First-principles data

Crystal, Symmetry, Case, Functional, Result
Sn2SiGe3, No. 119, "(100) face, 8.4 Å film, hydrogen-capped", r2SCAN+D3(BJ), calculated minimum vertical band gap 0.875 eV
BaLa2SnO6, No. 14, "(001) face, 17.4 Å film", r2SCAN, conduction band minimum below the vacuum level 0.77 eV
In2Ga2AlSb5, No. 119, -, HSE06, lattice parameter a 4.465 Å; lattice parameter c 31.48 Å; theoretical density 5.318 g/cm^3; average distance from each atom to its closest neighbor 2.707 Å; shortest interatomic distance 2.681 Å
Mg2HgSe3, No. 9, "Cd_Hg defect, 1 in 6", HSE06, ΔE_sub -0.93 eV
Sn3S2Se4, No. 164, "As_S defect, 1 in 8", r2SCAN+D3(BJ), lattice parameter a 3.796 Å; lattice parameter c 18.15 Å; average distance from the dopant site to its 3 nearest neighbors 2.680 Å; ΔV_atom/V_atom -0.455 %
AuBi2Te, R-3m, -, PET-OMat-S (machine-learned potential), lowest Γ-point phonon frequency excluding acoustic modes (imaginary reported as negative) 58.77 1/cm
WN, Cmcm, -, HSE06, density of states within about 0.4 eV of the Fermi energy 0.246 states/eV per atom
CsSnBi, No. 186, "(10-10) face, 7.9 Å film", PBEsol, work function 3.19 eV